Relaxed structures from a DFT study of Cd on Ga's site at the threading screw (c-type) dislocation in GaN (P63mc)

They can include metastable forms and reference structures, such as a clean host or a free molecule. Learned potentials proposed many of the starting structures, and made any amorphous part.

The defect in the dipole's cell (CdGa335N336, charge +1), relaxed in r2SCAN:
672
Lattice="17.5781 -19.2567 2.5678 20.6375 19.2567 -2.5087 0 0 10.3674" pbc="T T T"
N 15.379 13.288 -1.377
N 16.968 10.528 -1.335
N 23.308 10.573 -1.309
N 24.888 13.339 -1.296
N 20.137 10.552 -1.243
N 18.539 13.313 -1.181
N 21.713 13.33 -1.16
N 23.28 16.099 -0.99
Ga 13.753 8.683 -0.914
Ga 26.518 8.748 -0.898
N 20.101 16.088 -0.939
Ga 15.348 11.435 -0.791
Ga 15.351 5.94 -0.661
Ga 24.915 6.015 -0.692
Ga 16.945 8.693 -0.683
Ga 23.324 8.739 -0.675
Ga 24.92 11.487 -0.738
Ga 20.137 8.714 -0.601
Ga 18.535 11.455 -0.615
Ga 21.726 11.475 -0.599
Ga 16.93 14.201 -0.558
Ga 18.549 5.956 -0.514
Ga 21.741 5.973 -0.522
Ga 20.12 14.214 -0.454
Ga 23.314 14.227 -0.51
Ga 23.355 3.232 -0.364
Ga 16.964 3.207 -0.332
Ga 20.161 3.219 -0.287
N 4.242 3.236 -0.248
Ga 18.508 16.956 -0.226
Ga 21.695 16.967 -0.22
Ga 12.201 0.461 0.016
Ga 15.393 0.466 -0.013
Ga 18.582 0.468 -0.001
Ga 21.761 0.479 0.007
N 32.807 3.225 0.02
N 7.492 3.224 0.059
N 9.261 0.387 0.232
Ga 2.626 2.287 0.235
Ga 23.393 -2.276 0.379
Ga 5.824 2.283 0.354
Ga 34.453 2.264 0.406
N 28.269 -3.182 0.504
Ga 13.829 -2.279 0.478
N 9.053 5.94 0.503
N 31.239 5.988 0.481
Ga 26.57 -2.269 0.632
N 29.579 3.242 0.639
N 10.621 8.691 0.698
N 29.658 8.746 0.729
Ga 24.976 -5.041 0.789
N 8.944 -3.135 0.772
Ga 31.253 2.389 0.761
N 10.741 3.206 0.806
N 7.426 -5.912 0.913
Ga 12.245 -5.011 0.904
Ga 10.633 -2.237 0.933
Ga 9.051 2.38 0.871
Ga 7.393 5.024 0.873
Ga 32.882 5.055 0.863
N 28.063 5.986 0.912
N 12.225 5.935 0.971
N 13.796 8.686 1.041
Ga 10.653 -7.751 1.137
Ga 26.567 -7.802 1.087
N 26.483 8.744 1.057
Ga 28.152 -5.024 1.203
N 31.382 -3.191 1.181
Ga 8.985 7.766 1.152
N 15.392 11.431 1.162
N 24.894 11.505 1.217
N 5.806 -3.156 1.312
N 26.534 3.163 1.316
Ga 29.704 5.063 1.311
N 15.378 5.913 1.296
N 24.91 5.958 1.263
N 16.968 8.681 1.271
N 23.314 8.726 1.279
N 18.551 11.464 1.339
Ga 9.061 -4.973 1.358
N 13.807 3.131 1.434
Ga 10.585 5.015 1.39
N 18.56 5.928 1.441
N 21.739 5.945 1.433
N 20.141 8.705 1.352
N 21.721 11.484 1.355
N 16.968 14.224 1.396
N 23.3 14.258 1.444
Ga 7.475 -7.754 1.491
Ga 29.738 -7.813 1.456
N 34.505 -3.171 1.538
Ga 12.166 7.773 1.538
Ga 28.113 7.826 1.535
N 20.129 14.239 1.499
Ga 29.755 -2.254 1.615
N 16.983 3.16 1.625
N 23.352 3.176 1.593
Ga 31.327 -5.068 1.711
N 7.158 -0.366 1.661
N 20.169 3.174 1.669
Ga 13.758 10.52 1.653
Ga 26.519 10.579 1.708
N 18.533 16.995 1.728
N 21.7 17.004 1.734
Ga 5.87 -5.022 1.78
N 4.154 -0.387 1.806
N 28.321 0.303 1.786
Ga 26.537 5.063 1.795
Ga 15.351 7.772 1.839
Ga 24.931 7.818 1.836
Ga 7.392 -2.247 1.885
N 1.008 -0.407 1.859
N 32.852 -0.377 1.898
N 36.046 -0.409 1.934
N 15.422 0.392 1.943
N 25.016 0.392 1.938
Ga 28.133 2.267 1.9
Ga 13.757 5.019 1.865
Ga 16.954 10.516 1.896
Ga 23.331 10.565 1.921
Ga 15.372 13.238 1.855
Ga 24.923 13.326 1.932
N 12.254 0.287 1.972
N 18.602 0.415 1.954
N 21.795 0.419 1.963
Ga 18.549 7.784 1.994
Ga 21.741 7.803 1.993
Ga 20.14 10.545 1.987
Ga 18.54 13.283 2.048
N 29.6 -0.321 2.122
Ga 12.234 2.216 2.05
Ga 16.957 5.035 2.092
Ga 23.345 5.055 2.068
Ga 21.728 13.305 2.069
Ga 4.241 -2.276 2.187
Ga 32.9 -2.304 2.188
N 2.612 2.351 2.191
Ga 20.153 5.046 2.153
Ga 23.314 16.061 2.237
N 15.383 -16.032 2.317
N 18.599 -16.026 2.256
N 17.023 -2.337 2.274
N 20.217 -2.329 2.257
N 23.421 -2.333 2.338
Ga 8.803 0.342 2.308
Ga 15.388 2.284 2.312
Ga 24.949 2.297 2.251
N 5.8 2.379 2.303
Ga 20.12 16.042 2.288
N 13.841 -2.36 2.429
Ga 18.574 2.296 2.389
Ga 21.764 2.304 2.383
N 34.434 2.342 2.363
N 16.999 -13.289 2.506
N 20.209 -13.289 2.512
N 18.618 -5.071 2.482
N 21.815 -5.069 2.533
N 18.609 -10.55 2.606
N 17.014 -7.81 2.628
N 20.215 -7.81 2.616
N 15.423 -5.076 2.581
N 26.65 -2.373 2.612
Ga 2.593 0.462 2.592
Ga 5.711 0.474 2.584
N 13.796 -13.28 2.658
N 23.423 -13.297 2.692
N 21.815 -10.554 2.685
N 15.407 -10.545 2.684
N 25.01 -5.071 2.743
Ga 13.85 -0.458 2.749
Ga 17.014 -0.453 2.694
Ga 20.194 -0.448 2.695
Ga 23.387 -0.443 2.717
Ga 34.472 0.442 2.71
Ga 31.36 0.544 2.734
Ga 37.645 0.453 2.676
N 31.23 2.431 2.703
Ga 17.008 -16.974 2.811
N 13.817 -7.806 2.793
N 23.413 -7.813 2.757
Ga 26.604 -0.46 2.753
N 8.964 2.268 2.827
N 7.421 5.055 2.827
N 32.85 5.088 2.816
N 25.016 -10.563 2.918
N 12.206 -10.522 2.909
N 12.233 -5.084 2.856
N 10.678 -2.418 2.893
N 26.602 -7.816 3.042
Ga 18.62 -3.202 2.974
Ga 21.804 -3.197 3.011
Ga 4.199 3.21 2.978
Ga 15.419 -14.223 3.133
Ga 18.605 -14.222 3.064
Ga 21.791 -14.225 3.149
N 10.611 -7.76 3.094
Ga 15.448 -3.206 3.063
Ga 10.719 -0.532 3.103
N 9.031 7.758 3.109
Ga 17.017 -11.468 3.239
Ga 20.201 -11.47 3.241
Ga 17.03 -5.958 3.201
Ga 20.209 -5.956 3.18
N 28.201 -5.088 3.159
Ga 24.993 -3.191 3.188
Ga 15.433 -8.711 3.341
Ga 18.614 -8.713 3.256
Ga 21.795 -8.716 3.324
Ga 23.386 -5.958 3.313
N 9.007 -4.983 3.319
Ga 7.376 3.174 3.271
Ga 32.892 3.22 3.257
N 29.633 5.056 3.27
Ga 13.833 -11.453 3.39
Ga 23.383 -11.477 3.404
N 29.787 -7.815 3.412
N 7.43 -7.744 3.449
Ga 13.856 -5.964 3.381
Ga 12.303 -3.233 3.36
N 10.629 4.965 3.352
Ga 24.971 -8.727 3.541
N 29.92 -2.519 3.539
N 12.207 7.744 3.496
N 28.067 7.811 3.491
Ga 12.242 -8.687 3.568
Ga 26.55 -5.976 3.612
N 13.791 10.519 3.609
Ga 10.655 -11.439 3.681
Ga 10.655 -5.921 3.722
N 31.415 -5.104 3.658
N 5.838 -4.974 3.738
Ga 28.174 -3.27 3.727
N 26.463 5.049 3.746
Ga 8.98 5.915 3.727
Ga 31.294 5.971 3.7
N 26.484 10.576 3.663
N 7.423 -2.168 3.844
N 27.967 2.25 3.837
N 13.801 4.981 3.823
N 15.381 7.758 3.794
N 24.896 7.81 3.79
N 16.965 10.532 3.849
N 15.37 13.299 3.808
Ga 9.063 -8.677 3.896
Ga 28.149 -8.732 3.875
Ga 29.63 3.248 3.896
N 18.556 7.776 3.946
N 21.727 7.794 3.946
Ga 10.572 8.683 3.926
N 20.136 10.553 3.94
N 23.309 10.569 3.875
N 24.888 13.337 3.888
Ga 29.746 -5.993 4.049
Ga 9.077 -3.157 3.976
N 12.245 2.174 3.995
Ga 10.567 3.131 3.998
N 16.973 5.008 4.046
N 23.31 5.034 4.021
Ga 29.701 8.738 3.957
N 18.535 13.315 4.003
N 21.712 13.329 4.024
Ga 7.474 -5.918 4.141
N 32.969 -2.271 4.136
N 4.245 -2.23 4.142
N 20.146 5.024 4.107
Ga 28.099 5.993 4.148
Ga 29.742 -0.729 4.177
N 24.868 2.265 4.201
Ga 12.157 5.921 4.198
N 20.098 16.088 4.245
N 23.28 16.098 4.194
N 15.39 2.245 4.266
N 18.566 2.262 4.343
N 21.733 2.27 4.337
Ga 13.752 8.685 4.269
Ga 26.517 8.743 4.286
Ga 31.389 -3.333 4.436
Ga 15.344 11.441 4.391
Ga 24.92 11.485 4.446
Ga 5.89 -3.17 4.537
N 2.633 0.501 4.545
N 5.841 0.534 4.516
Ga 26.474 3.267 4.536
Ga 15.349 5.941 4.523
Ga 24.917 5.997 4.489
Ga 16.943 8.695 4.5
Ga 23.326 8.734 4.508
N 16.984 -0.491 4.649
N 20.166 -0.486 4.649
N 37.659 0.491 4.631
Ga 20.136 8.716 4.582
Ga 18.533 11.457 4.569
Ga 21.726 11.474 4.585
Ga 16.925 14.204 4.625
N 13.78 -0.507 4.705
N 23.321 -0.489 4.671
N 26.408 -0.498 4.714
N 31.302 0.418 4.704
N 34.481 0.482 4.664
Ga 13.748 3.194 4.656
Ga 18.546 5.959 4.669
Ga 21.736 5.977 4.662
Ga 20.119 14.214 4.73
Ga 23.314 14.227 4.674
N 16.996 -16.917 4.767
Ga 34.517 -3.235 4.765
Ga 23.326 3.239 4.825
N 18.604 -3.228 4.929
Ga 7.503 -0.401 4.899
Ga 28.001 0.491 4.949
N 4.244 3.237 4.935
Ga 16.959 3.208 4.851
Ga 20.149 3.222 4.897
N 18.6 -14.176 5.017
N 15.396 -3.228 5.019
N 21.806 -3.23 4.967
Ga 4.251 -0.448 5.04
Ga 18.503 16.955 4.958
Ga 21.693 16.966 4.964
N 15.401 -14.179 5.088
N 21.798 -14.17 5.102
N 20.213 -5.968 5.135
N 25.006 -3.238 5.147
Ga 1.049 -0.461 5.088
Ga 32.891 -0.506 5.113
N 10.464 -0.404 5.085
N 17.005 -11.442 5.192
N 20.206 -11.442 5.194
N 18.61 -8.705 5.209
N 17.008 -5.965 5.155
Ga 36.079 -0.476 5.162
Ga 12.199 0.461 5.2
Ga 15.389 0.466 5.171
Ga 18.574 0.468 5.182
Ga 21.743 0.478 5.187
Ga 24.879 0.505 5.16
N 7.493 3.224 5.243
N 32.825 3.227 5.209
N 13.805 -11.434 5.344
N 15.406 -8.699 5.294
N 21.813 -8.712 5.277
N 13.798 -5.954 5.337
N 23.416 -5.976 5.269
N 12.168 -3.199 5.324
N 23.409 -11.457 5.358
N 9.262 0.387 5.416
Ga 2.63 2.287 5.419
Ga 15.418 -16.055 5.542
Ga 18.599 -16.05 5.484
N 12.2 -8.688 5.524
N 25.013 -8.73 5.497
Ga 17.011 -2.283 5.503
Ga 20.196 -2.282 5.485
Ga 5.825 2.283 5.538
N 10.609 -11.445 5.636
N 26.612 -5.977 5.571
Ga 23.377 -2.273 5.564
Ga 34.469 2.265 5.586
Ga 17.013 -13.299 5.735
Ga 20.193 -13.298 5.742
N 10.589 -5.923 5.681
Ga 18.613 -5.035 5.712
N 28.227 -3.205 5.683
Ga 13.827 -2.28 5.662
N 9.053 5.94 5.686
N 31.244 5.989 5.655
Ga 18.608 -10.544 5.837
N 28.197 -8.74 5.832
Ga 20.204 -7.791 5.846
Ga 15.429 -5.032 5.811
Ga 21.796 -5.037 5.762
Ga 26.54 -2.269 5.794
Ga 31.276 2.262 5.837
N 29.615 3.242 5.83
Ga 13.839 -13.286 5.888
Ga 23.376 -13.309 5.919
Ga 21.792 -10.55 5.914
Ga 15.428 -10.538 5.915
N 9.019 -8.685 5.852
Ga 17.021 -7.787 5.859
N 10.621 8.69 5.882
N 29.658 8.745 5.913
Ga 13.836 -7.779 6.023
Ga 23.387 -7.8 5.986
N 29.786 -5.968 6.006
Ga 24.97 -5.038 5.972
N 8.944 -3.137 5.955
N 10.741 3.206 5.989
Ga 32.881 5.043 6.042
Ga 24.977 -10.568 6.146
Ga 12.243 -10.527 6.136
N 7.425 -5.914 6.097
Ga 12.244 -5.014 6.088
Ga 10.633 -2.238 6.118
Ga 9.051 2.38 6.055
Ga 7.393 5.024 6.057
N 28.065 5.981 6.101
N 12.225 5.935 6.154
N 13.795 8.686 6.225
N 26.482 8.745 6.241
Ga 10.65 -7.756 6.321
Ga 26.562 -7.806 6.269
Ga 8.985 7.765 6.335
N 15.389 11.431 6.344
Ga 28.134 -5.038 6.382
N 31.343 -3.161 6.373
N 24.897 5.973 6.443
N 24.893 11.506 6.401
Ga 9.06 -4.974 6.542
N 5.805 -3.157 6.496
N 26.462 3.205 6.472
Ga 29.727 5.073 6.49
N 15.377 5.913 6.479
N 16.967 8.682 6.454
N 20.139 8.708 6.536
N 23.309 8.731 6.461
N 18.548 11.466 6.522
N 21.718 11.487 6.538
Ga 29.736 -7.811 6.638
N 13.806 3.131 6.617
Ga 10.585 5.015 6.574
N 18.558 5.929 6.624
N 21.734 5.948 6.616
N 16.962 14.227 6.58
N 23.298 14.259 6.628
Ga 7.474 -7.757 6.675
N 34.495 -3.167 6.723
Ga 29.665 -2.239 6.714
Ga 12.165 7.773 6.722
Ga 28.113 7.826 6.718
N 20.125 14.242 6.683
N 7.157 -0.367 6.844
N 16.98 3.161 6.808
N 23.339 3.182 6.784
Ga 13.756 10.519 6.837
Ga 31.313 -5.055 6.885
N 28.167 0.4 6.941
Ga 28.132 2.384 6.929
N 20.162 3.176 6.854
Ga 26.519 10.58 6.892
N 18.521 16.997 6.911
N 21.695 17.005 6.918
Ga 5.87 -5.023 6.964
N 1.008 -0.407 7.044
N 4.154 -0.388 6.99
Ga 13.756 5.02 7.049
Ga 26.521 5.079 6.976
Ga 15.351 7.772 7.023
Ga 24.926 7.826 7.019
Ga 15.369 13.236 7.038
Ga 7.391 -2.248 7.069
N 32.853 -0.374 7.09
N 36.047 -0.41 7.122
N 15.419 0.392 7.127
N 18.595 0.416 7.138
N 21.777 0.421 7.145
N 24.962 0.41 7.127
Ga 16.952 10.517 7.079
Ga 23.329 10.569 7.104
Ga 24.922 13.327 7.116
N 12.253 0.287 7.156
Ga 12.233 2.216 7.234
Ga 18.548 7.785 7.177
Ga 21.739 7.806 7.177
Ga 20.138 10.546 7.17
Ga 18.536 13.285 7.232
Ga 16.956 5.036 7.276
Ga 20.151 5.048 7.337
Ga 23.341 5.062 7.252
Ga 21.726 13.307 7.253
N 18.605 -16.024 7.439
Ga 4.24 -2.276 7.37
N 20.213 -2.329 7.441
Ga 32.882 -2.3 7.363
N 29.396 -0.28 7.355
Ga 24.947 2.316 7.443
N 2.614 2.35 7.375
Ga 23.311 16.062 7.421
N 15.395 -16.027 7.499
N 17.021 -2.337 7.458
N 23.413 -2.329 7.524
Ga 8.802 0.342 7.492
Ga 15.387 2.285 7.496
N 34.448 2.341 7.547
N 5.801 2.379 7.487
Ga 20.113 16.045 7.472
N 13.839 -2.36 7.613
Ga 18.571 2.297 7.573
Ga 21.757 2.306 7.567
N 17.001 -13.288 7.69
N 20.21 -13.288 7.696
N 18.617 -5.071 7.666
N 21.813 -5.07 7.716
N 13.797 -13.28 7.843
N 18.609 -10.549 7.79
N 17.014 -7.81 7.812
N 20.214 -7.81 7.8
N 15.422 -5.076 7.764
N 26.633 -2.377 7.761
Ga 2.593 0.462 7.776
Ga 5.711 0.474 7.768
N 31.258 2.427 7.844
N 23.424 -13.297 7.876
N 21.815 -10.553 7.868
N 15.407 -10.545 7.868
N 23.413 -7.813 7.94
N 25.005 -5.069 7.927
Ga 13.849 -0.458 7.932
Ga 17.01 -0.453 7.878
Ga 26.518 -0.467 7.927
Ga 20.185 -0.448 7.88
Ga 23.362 -0.438 7.908
Ga 34.472 0.443 7.894
Ga 37.645 0.453 7.86
Ga 31.357 0.564 7.882
Ga 17.016 -16.974 7.994
N 13.817 -7.806 7.976
N 12.233 -5.084 8.04
N 8.965 2.268 8.011
N 7.422 5.055 8.011
N 32.86 5.093 7.999
N 25.016 -10.564 8.102
N 12.207 -10.522 8.091
N 10.678 -2.418 8.078
Ga 18.607 -14.221 8.247
N 26.6 -7.818 8.225
Ga 15.447 -3.206 8.247
Ga 18.618 -3.202 8.158
Ga 21.8 -3.197 8.195
Ga 4.2 3.21 8.162
Ga 15.422 -14.221 8.316
Ga 21.792 -14.225 8.333
N 10.61 -7.76 8.277
N 28.191 -5.092 8.341
Ga 10.718 -0.532 8.287
N 9.032 7.758 8.293
Ga 17.018 -11.467 8.422
Ga 20.201 -11.469 8.425
Ga 18.614 -8.713 8.44
Ga 17.029 -5.958 8.385
Ga 20.207 -5.956 8.364
Ga 24.986 -3.189 8.377
Ga 32.901 3.219 8.418
N 29.681 5.123 8.442
Ga 15.433 -8.711 8.524
Ga 21.794 -8.716 8.507
Ga 23.383 -5.958 8.496
N 9.007 -4.983 8.502
Ga 12.303 -3.233 8.544
Ga 7.377 3.174 8.455
N 10.63 4.965 8.535
Ga 13.833 -11.454 8.572
Ga 23.382 -11.478 8.588
N 29.784 -7.815 8.595
N 7.43 -7.743 8.632
Ga 13.856 -5.964 8.564
Ga 24.969 -8.729 8.725
N 29.889 -2.547 8.686
N 12.207 7.743 8.68
N 28.073 7.827 8.673
Ga 12.243 -8.686 8.751
Ga 26.542 -5.98 8.799
N 31.406 -5.107 8.833
N 28.043 2.536 8.803
N 13.793 10.517 8.793
N 26.485 10.581 8.847
Ga 10.658 -11.437 8.861
Ga 10.654 -5.921 8.906
N 5.837 -4.973 8.922
Ga 28.128 -3.281 8.905
N 26.462 5.099 8.93
Ga 8.98 5.915 8.911
Ga 31.323 6.005 8.888
N 7.422 -2.168 9.027
Ga 29.724 3.316 9.031
N 13.802 4.98 9.006
N 15.382 7.756 8.978
N 24.893 7.824 8.973
Ga 9.063 -8.677 9.079
Ga 28.147 -8.734 9.059
N 18.558 7.774 9.13
N 21.729 7.793 9.13
Ga 10.573 8.683 9.11
Ga 29.707 8.748 9.139
Ga 29.74 -5.997 9.234
Ga 9.076 -3.157 9.16
N 12.247 2.174 9.179
Ga 10.568 3.131 9.182
N 16.976 5.007 9.23
N 23.32 5.034 9.206
Ga 7.474 -5.918 9.325
N 32.947 -2.272 9.313
N 4.242 -2.23 9.326
Ga 29.813 -0.815 9.262
N 20.151 5.022 9.291
Ga 28.117 6.01 9.322
N 15.393 2.245 9.45
N 24.934 2.276 9.401
Ga 12.158 5.92 9.382
N 18.575 2.262 9.528
N 21.754 2.27 9.521
Ga 31.388 -3.356 9.622
Ga 5.888 -3.169 9.72
N 2.626 0.5 9.729
N 5.838 0.534 9.7
Ga 26.527 3.328 9.709
N 16.99 -0.489 9.833
N 20.179 -0.483 9.835
N 34.427 0.479 9.849
N 37.639 0.49 9.815
Ga 13.75 3.193 9.84
Ga 34.506 -3.234 9.948
N 26.439 -0.596 9.867
N 13.783 -0.506 9.889
N 23.348 -0.482 9.862
N 31.171 0.355 9.856
N 17.001 -16.918 9.951
Cd 28.045 0.817 10.028
N 18.608 -3.226 10.113
Ga 7.502 -0.401 10.083
N 18.603 -14.176 10.201
N 15.399 -3.226 10.203
N 21.815 -3.227 10.152
Ga 4.247 -0.447 10.223
N 15.407 -14.179 10.271
N 21.799 -14.17 10.286
N 17.01 -5.963 10.339
N 20.216 -5.966 10.319
N 25.025 -3.245 10.339
Ga 1.038 -0.46 10.271
Ga 32.841 -0.521 10.306
Ga 36.053 -0.475 10.345
N 10.464 -0.403 10.268
Ga 24.94 0.479 10.341
N 17.007 -11.441 10.376
N 20.208 -11.442 10.378
N 18.611 -8.704 10.393
N 23.41 -11.456 10.542
N 13.81 -11.43 10.527
N 15.408 -8.697 10.478
N 21.814 -8.712 10.461
N 13.8 -5.951 10.52
N 23.419 -5.977 10.452
N 12.169 -3.197 10.507
Ga 15.424 -16.055 10.726
Ga 18.601 -16.05 10.668
N 12.205 -8.679 10.707
N 25.017 -8.728 10.682
Ga 17.014 -2.282 10.687
Ga 20.203 -2.281 10.668
N 10.624 -11.42 10.816
N 26.624 -5.971 10.757
Ga 17.017 -13.298 10.919
Ga 20.195 -13.298 10.925
N 10.591 -5.92 10.865
Ga 18.615 -5.034 10.896
Ga 21.8 -5.036 10.946
Ga 18.61 -10.543 11.021
N 9.021 -8.677 11.035
N 28.199 -8.741 11.016
Ga 17.023 -7.786 11.043
Ga 20.206 -7.79 11.03
Ga 15.431 -5.03 10.995
Ga 13.847 -13.284 11.067
Ga 23.377 -13.309 11.103
Ga 15.431 -10.536 11.098
Ga 21.793 -10.55 11.098
Ga 13.84 -7.774 11.207
Ga 23.388 -7.8 11.17
N 29.794 -5.971 11.19
Ga 24.979 -10.566 11.33
Ga 12.253 -10.514 11.32
